DFT results

r2SCAN+U run on perovskite calcium manganite (Pnma), 300 K finished: median free path of the heat carriers = 41 nm, κ-weighted median phonon speed = 4.3 km/s, median relaxation time of heat-carrying phonons = 7.8 ps
r2SCAN+SOC run on YAlC (yttrium aluminum carbide) (Cmcm), n-type carriers (remark: The undoped crystal's own electrons and holes change the coefficient by 10 μV/K or more up to 10²¹ per cm³ at 300 K, up to 10²¹ at 600 K and up to 10²¹ at 900 K, and the second set's often at heavier doping and lower temperature too. Those values hang on the overlap, and on giving electrons and holes the same relaxation time. r2SCAN can close a real gap. HSE06 gives these bands no gap) finished: maximum S²σ/τ at 300 K = 1.3 ×10¹⁰ W/(m K² s), maximum S²σ/τ at 600 K = 3.5 ×10¹⁰ W/(m K² s), maximum S²σ/τ at 900 K = 5.4 ×10¹⁰ W/(m K² s)
r2SCAN run on Ba₂PtHfO₆ (barium platinum hafnium oxide) (Fm3̄m), 600 K finished: median free path of the heat carriers = 11 nm, κ-weighted median phonon speed = 2.8 km/s, median relaxation time of heat-carrying phonons = 5.1 ps
r2SCAN run on Nd2Pt2O7 (Fd-3m) finished: vibrational free energy F_vib at T = 50 K = 66 meV/atom, vibrational free energy F_vib at T = 100 K = 64 meV/atom, vibrational free energy F_vib at T = 200 K = 55 meV/atom, vibrational free energy F_vib at T = 298 K = 38 meV/atom, vibrational free energy F_vib at T = 600 K = -50 meV/atom, vibrational free energy F_vib at T = 1000 K = -221 meV/atom
r2SCAN+SOC run on RhPSe (P2₁3), holes (remark: The undoped crystal's own electrons and holes change the coefficient by 10 μV/K or more up to 10¹⁸ per cm³ at 900 K, and the second set's often at heavier doping and lower temperature too. Those values hang on the gap, and on giving electrons and holes the same relaxation time. r2SCAN usually makes a gap too narrow. HSE06 gives these bands a gap of 1.79 eV) finished: maximum S²σ/τ at 300 K = 28 ×10¹⁰ W/(m K² s), maximum S²σ/τ at 600 K = 64 ×10¹⁰ W/(m K² s), maximum S²σ/τ at 900 K = 98 ×10¹⁰ W/(m K² s)
r2SCAN run on Mo₃Zn₂N (molybdenum zinc nitride) (P4₁32) finished: average self-force constant of Mo = 200 N/m, average self-force constant of Zn = 134 N/m, average self-force constant of N = 237 N/m
r2SCAN+SOC run on Zr₂Ni₂AlBi intermetallic (I4̄2d) (remark: The undoped crystal's own electrons and holes change the coefficient by 10 μV/K or more up to 10¹⁹ per cm³ at 600 K and up to 10²⁰ at 900 K, and the second set's often at heavier doping and lower temperature too. Those values, of which some even have their sign reversed, hang on the gap, and on giving electrons and holes the same relaxation time. HSE06 gives these bands a gap of 0.68 eV) finished: Seebeck coefficient at zero doping and T = 600 K = -390 μV K⁻¹, Seebeck coefficient at zero doping and T = 900 K = -313 μV K⁻¹
r2SCAN+U run on Ag₂Ni₃F₈ (silver nickel fluoride) (C2/m), 300 K finished: 3rd-order/2nd-order force ratio in percent for thermal displacements with classical statistics = 24, Γ_4ph as a percentage of Γ_total for heat-carrying phonons = 12, off-diagonal contribution to lattice thermal conductivity in percent = 16